VW₃B₈ [P6/mmm] / HSE06 (remark: doubtful: it includes the strain energy of another functional's geometry) / enthalpy of mixing ΔH_mix from the P6/mmm end members VB₂ and WB₂: 7.544 meV/atom
V₃WB₈ [P6/mmm] / HSE06 (remark: doubtful: it includes the strain energy of another functional's geometry) / enthalpy of mixing ΔH_mix from the P6/mmm end members VB₂ and WB₂: -7.514 meV/atom